- alpha-Al2O3 [R-3c], interstitial Pt, net spin 1 μB at charge -1 and 0 μB at charge -2, in a metastable form at charge -1: HSE06 + one-dimensional multiphonon theory (remark: one charge is never the lowest (negative U); one vibration describes it poorly; depends on where the coupling is taken; such values missed their lab check badly, and real capture can be far faster) direct multiphonon capture cross-section at 300 K (electron capture at charge -1) 7e-19 cm², direct multiphonon capture cross-section at 150 K (electron capture at charge -1) 9.1e-20 cm², direct multiphonon capture cross-section at 450 K (electron capture at charge -1) 2.7e-18 cm², direct multiphonon capture coefficient at 300 K (electron capture at charge -1) 1.3e-11 cm³/s, activation energy of the capture cross-section near 300 K (electron capture at charge -1) 0.08 eV
- monoclinic zirconium(IV) oxide, Ti substituting for Zr (Ti(Zr)), total magnetization (μB): 0 for q = 0, 1 for q = -1: HISS + one-dimensional multiphonon theory with HSE06 coupling (remark: depends on where the coupling is taken; such values missed their lab check badly, and real capture can be far faster) direct multiphonon capture cross-section at 300 K (electron capture at charge 0) 5.9e-16 cm²